{"compound": "Ge(110):H (1 H per top Ge)", "system": "etch step (*Ge)(*GeH)2Ge• + CCl4(g) → (*Ge)(*GeH)2GeCl + CCl3(g) (the dangling bond taking Cl from CCl4), computational cell spanning 1.36 nm² in the surface plane", "method": "r2SCAN+rVV10", "remark": "its k-points omit Γ, so the gap may be too wide", "slab valence band maximum (VBM) including surface states, relative to vacuum, before reaction [eV]": -4.88, "position of the slab's lowest empty level prior to reaction, with the vacuum level set to zero [eV]": -4.07, "highest occupied energy level of the slab relative to vacuum after the reaction step and removal of any gaseous product [eV]": -5.20}
{"compound": "clean silicon (100) surface with buckled dimers in a p(2×2) arrangement", "system": "etch step CF3I(g) → CF3 (on 1 Si) + I (on 1 Si) (CF3I breaking its C-I bond), computational cell spanning 1.18 nm² in the surface plane", "method": "r2SCAN+rVV10", "remark": "its k-points omit Γ, so the gap may be too wide", "slab valence band maximum (VBM) including surface states, relative to vacuum, before reaction [eV]": -5.35, "position of the slab's lowest empty level prior to reaction, with the vacuum level set to zero [eV]": -4.91}
{"compound": "amorphous SiO2 with 4.1 × 10¹⁴ OH groups/cm²", "system": "reaction O-H* + SiMe(NMe2)3 → O-SiMe(NMe2)2* + HNMe2 (first ligand exchange), calculated in a cell of 1.45 square nanometers", "method": "r2SCAN+rVV10", "remark": "one patch of a glass that a learned potential made", "highest occupied orbital energy E_HOMO of the unreacted slab (vacuum level at zero) [eV]": -8.14, "slab ε_LUMO referenced to the vacuum level (before reaction) [eV]": -1.94, "Δμ_z per cell at the TS relative to the surface before reaction (z along the outward normal) [e Å]": 0.68}
{"compound": "chlorinated (0001) face of α-phase Al2O3 with surface densities of 5.1 nm⁻² for terminal Cl and 5.1 nm⁻² for μ-OH", "system": "etch step *AlCl + HCl(g) → *AlCl-Cl + H (on 1 O) (HCl splitting its H-Cl bond), computational cell spanning 1.37 nm² in the surface plane", "method": "r2SCAN+rVV10", "slab valence band maximum (VBM) including surface states, relative to vacuum, before reaction [eV]": -8.77, "position of the slab's lowest empty level prior to reaction, with the vacuum level set to zero [eV]": -2.81, "transition-state shift in the cell's outward dipole moment, referenced to the surface before the step [e Å]": -0.02}
{"compound": "(0001) surface of β-Si3N4 terminated by F (6.0 nm⁻²) and NH (6.0 nm⁻²)", "system": "etch step (*N)2SiF2 + HCl(g) → (*N)SiClF2 + *NH (HCl breaking the Si-N back bond; once the site has reacted with 1 HF; the site also has a dative bond to *NH2), computational cell spanning 1.50 nm² in the surface plane", "method": "r2SCAN+rVV10", "remark": "one edge is a state of the slab's back", "slab valence band maximum (VBM) including surface states, relative to vacuum, before reaction [eV]": -6.47, "position of the slab's lowest empty level prior to reaction, with the vacuum level set to zero [eV]": -1.86}